| Crystal | Symmetry | System | Method | Remark | Result |
|---|---|---|---|---|---|
| the gas-phase reaction ScBr3 → ScBr2 + Br | - | - | r2SCAN-D4//PBE0-D3(BJ) | not checked against measurements | reaction enthalpy at 298 K 435.8 kJ/mol |
| clean (001)-oriented C54 TiSi$_{2}$ surface | - | Cl atom (bonded to Si) of intact adsorbed SiHCl3, at a coverage of 0.64/nm² | r2SCAN on r2SCAN+rVV10 geometries | the thin slab distorts; the surface is metastable, as it has a lower form; at best metastable, as a reacted form is lower | Bader charge of Cl (ground state) -0.73 e |
| CH3CCHN(CH3)CH3(a) → CH3CCN(CH3)CH3(a) + H(a) on NiAl(110)-Al/Ni | - | - | optB88-vdW//rev-vdW-DF2 | not checked against measurements | reaction energy (each species adsorbed separately) 0.12 eV |
| alpha-quartz SiO$_{2}$ | - | interstitial Na atom (Na$_{i}$), overall spin moment 1 μB when the defect charge is 0, 0 μB when it is -1, metastable arrangement when it is -1 | hybrid DFT (HSE06) | one charge is never the lowest (negative U); such energies were too low in their lab check | vertical photoionization energy (electron release from charge -1) 4.79 eV; vertical emission energy if radiative (hole capture at charge -1) 3.03 eV |
| InGaZnO$_{4}$ (amorphous, low density, 4.75 g/cm³) | - | Zn atom (neighbours O at 1.94, 1.96 and 1.98 Å; H at 1.64 Å; nearest metal Zn at 2.85 Å; 1.64 Å from the defect) at interstitial H (charge -1; as H on metal; nearest metals Zn at 1.6 Å, In at 2.1 Å, Zn at 2.1 Å, Ga at 3.0 Å and In at 3.2 Å) | DFT (r2SCAN) | such values missed their lab check; a learned potential made the glass; usually not the lowest form at this charge | quadrupole coupling C_Q of ⁶⁷Zn 17.6 MHz; field-gradient asymmetry η 0.85 |
| gas-phase transition state leading from HfI$_{4}$ + HOSiH$_{2}$OSiH$_{2}$OH to Hf(OSiH$_{2}$OSiH$_{2}$OH)I$_{3}$ + HI | - | singlet path, step 1 of 2; path: proton relay through the neighboring OH; second reactant: a molecular model of a pair of neighbouring silanols; surface modeled: silica | ωB97X-D3(BJ) | - | Hf-O distance (bond that the reaction forms) 1.98 Å; Hf-O Mayer bond order (bond that the reaction forms) 0.83; H-I distance (bond that the reaction forms) 2.12 Å; H-I Mayer bond order (bond that the reaction forms) 0.37; H-O distance (bond that the reaction forms) 0.99 Å; H-O Mayer bond order (bond that the reaction forms) 0.85 |
| the (11-23)[1-100] symmetric tilt grain boundary in AlB2-type TiB2 | - | - | DFT (r2SCAN) | - | radius of the largest interstitial hole, to the nearest nucleus 1.87 Å |
| β-Si$_{3}$N$_{4}$ (10$\bar{1}$0) surface without adsorbates | - | surface Si atom (bonded to 3 N; 0.1 Å below the surface's top heavy atom; one of 3 alike) | r2SCAN ΔSCF on r2SCAN+rVV10 geometries | its lab check passed, but had no case like this | core-level Si 2p3/2 binding energy (from the vacuum level, calibrated to one measured line) 108.28 eV; core-level Si 2p3/2 binding-energy shift (relative to the substrate's own line) 0.89 eV; initial-state part of the Si 2p3/2 shift (relative to the substrate's own line) 0.82 eV; final-state (screening) part of the Si 2p3/2 shift (relative to the substrate's own line) 0.07 eV |
| F-terminated wurtzite ZnO(10$\bar{1}$0) with 11.9 F/nm² | - | reaction ZnBr* + F* → Zn vacancy + ZnFBr(g) at a top Zn atom (originally bonded to 4 F and 1 O), A = 1.34 nm² per surface cell | HSE06-D3(BJ)//r2SCAN+rVV10 | not checked against measurements; the surface is metastable, as it has a lower form | desorption energy of the etch product 2.60 eV |
| reactant complex of the gas-phase oxidative addition Rh(acac)(cod) + HCl → RhH(acac)(cod)Cl | - | singlet; acac: acetylacetonate, cod: 1,5-cyclooctadiene | r2SCAN-D4//ωB97X-D3(BJ) | not checked against measurements | enthalpy at 298 K relative to the separated reactants -32.6 kJ/mol |
| ligand redistribution Ir(CH2CHCH2)(CO)3(g) + AlCl3(g) → IrCl(CO)3(g) + Al(CH2CHCH2)Cl2(g) | - | - | ωB97X-D3(BJ) | - | Ir-Cl distance (new bond in the first product) 2.33 Å; Ir-Cl Mayer bond order (new bond in the first product) 0.75; Hirshfeld charge on the Ir in the first product 0.00 e; Al-C distance (new bond in the second product) 1.94 Å; Al-C Mayer bond order (new bond in the second product) 1.52; Hirshfeld charge on the Al in the second product 0.48 e |
| CH$_{2}$ adsorbed on the N/Ti-terminated TiN(100) surface | - | - | optB88-vdW//rev-vdW-DF2 | the same calculation in rev-vdW-DF2 missed its lab check | formation energy (against CH4(g) and H2(g)) 1.91 eV |
| the reaction SiI3OC(CH3)(CHC(CH3)(O))* → SiI2OC(CH3)(CHC(CH3)(O))* + I* on Co/Si-terminated CoSi(100) | - | - | r2SCAN+rVV10//rev-vdW-DF2 | not checked against measurements; a lower, chelated state may have been missed; an adsorbate has partly split; the slab's lower magnetic state isn't used | reaction energy (each species adsorbed separately) -1.71 eV |
| a free-standing (110) film of 8 cation layers cut from monoclinic (P21/c) Hf0.5Zr0.5O2 | - | Hf and Zr in alternate planes, at -1.5% biaxial strain, bare | r2SCAN+rVV10 | not checked against measurements | mean cation Bader charge in cation layer 7 (counted from the face with the higher vacuum level) 2.64 e; mean cation Bader charge in cation layer 8 (counted from the face with the higher vacuum level) 2.58 e |
| Al(C$_{2}$H$_{5}$)I$_{2}$(a) → AlI$_{2}$(a) + C$_{2}$H$_{5}$(a), Al$_{3}$Sc(111), Al/Sc termination | - | - | RPBE//rev-vdW-DF2 | - | activation barrier from the adsorbed reactant 1.21 eV; energy of the transition state relative to the gas-phase reactant 0.11 eV |
| Cu-doped Σ9 (114)[1$\bar{1}$0] symmetric tilt grain boundary of fcc Rh | - | one impurity atom per 1.23 nm² | DFT (r2SCAN) | only its sign was checked against measurements; the host has moments that may be an artifact; the fracture surfaces are metastable | Rice-Wang change in the work of separation per solute atom (negative if embrittling) (solute left where the cleavage finds it) -0.28 eV; change in the work of separation per area (solute left where the cleavage finds it) -0.04 J/m² |
| reaction ZrCl$_{2}$(OH)(g) → ZrCl$_{2}$(g) + OH(g) | - | - | ωB97M-V//ωB97X-D3(BJ) | not checked against measurements | bond dissociation energy at 0 K 5.70 eV |
| the aqueous conversion of [Sr(SO4)(H2O)7] (dodecahedral, singlet, ligand bound by 1 sulfuryl O) to [Sr(SO4)(H2O)6] (pentagonal bipyramidal, singlet, ligand bound by 1 sulfuryl O) | - | balanced by liquid water; ligand, in any protonation state: sulfate | LC-ωPBE-D3(BJ)/SMD//B3LYP-D4 with no outer waters | not checked against measurements | standard Gibbs energy change at 25 °C -4.4 kJ/mol |
| Zr2NiP2 | P63/mmc | r2SCAN structure | r2SCAN + Boltzmann transport with a constant relaxation time | this method missed its lab check on Hall coefficients for a constant mean free path | ordinary weak-field Hall coefficient at 295 K (negative if electron-like) (field along a) -28.0 ×10⁻¹⁰ m³/C; ordinary weak-field Hall coefficient at 295 K (negative if electron-like) (field along c) -18.6 ×10⁻¹⁰ m³/C; ordinary weak-field Hall coefficient at 295 K (negative if electron-like) (averaged over directions) -24.9 ×10⁻¹⁰ m³/C |
| one adsorbed Ir atom at a B-type step (triangular microfacet) of Ir(111) with an alternating Ir–Sn step edge | - | - | RPBE | the same calculation in r2SCAN+rVV10 missed its lab check on metal adatoms; the adatom is metastable, as it's lower once it enters or rearranges the surface; the added element's arrangement is assumed | adsorption energy at the step's foot, from the free atom (negative if bound) -5.489 eV |
| gas-phase reaction SiH3(NsBu2) + HF → SiH2F(NsBu2) + H2 | - | - | transition-state theory on ωB97M(2)//PBE0-D3(BJ) | not checked against measurements; the barrier from the reactants' complex may be much higher | log10 of the rate per molecule in s⁻¹ under 100 Pa of the co-reactant (200 °C) -10.4; log10 of the rate per molecule in s⁻¹ under 100 Pa of the co-reactant (300 °C) -8.1; log10 of the rate per molecule in s⁻¹ under 100 Pa of the co-reactant (400 °C) -6.6 |
| hydrogenated amorphous carbon with 36 atomic percent hydrogen (simulated as C$_{96}$H$_{54}$) | - | one He atom, bottleneck of one supercell, 21-atom C ring, centered 1.48 Å from the nearest atom of the pristine host, shortest guest–host distance 1.77 Å for He···H | r2SCAN on r2SCAN+rVV10 geometries | not checked against measurements; the glass is a bond-switching model | barrier to permeation (highest point of the easiest path through the glass, relative to the free gas) 0.52 eV; barrier to diffusion (highest point of the easiest path through the glass, relative to the lowest site) 0.52 eV |
| AlN(0001) surface terminated by NH$_{2}$ on three quarters of the top Al and by NH$_{3}$ on the remaining quarter | - | reaction N-H* + MoOF4 → N-MoOF3* + HF, slab cell with a surface area of 1.00 nm² | ωB97M-V//r2SCAN+rVV10 | r2SCAN+rVV10 missed its lab check on barriers; an unconfirmed saddle; other bonds change too; the polar slab has an unscreened field; the saddle may be that of another motion | transition-state energy (relative to the separated reactants) -0.15 eV |
| H-terminated Si(111) (initially one H per surface Si) with 5.2 H atoms per nm² replaced by Cl | - | recoil ejection of Cl from the surface, individual trajectory of chlorine recoiling perpendicularly outward from the very top of the slab, initial kinetic energy 4.949 eV, 1 Cl–Si bond to the surface, 0 K, 1.15 nm² cell | r2SCAN molecular dynamics | - | magnetic moment within the Cl's atomic spheres (at 10.27 fs) 0.00 μB; magnetic moment within the Cl's atomic spheres (at 22.85 fs) 0.00 μB; magnetic moment within the Cl's atomic spheres (at 38.25 fs) 0.00 μB; magnetic moment within the Cl's atomic spheres (at 58.05 fs) 0.39 μB; magnetic moment within the Cl's atomic spheres (at 84.45 fs) 0.46 μB |